{"compound": "Ca3ZnAl3Sn2", "space_group": "P31m", "system": "neutral Al vacancy, 27-atom cell, from the pure elements", "method": "hybrid DFT (HSE06)", "remark": "doubtful: it includes the strain energy of another functional's geometry", "E_f [eV]": 0.82}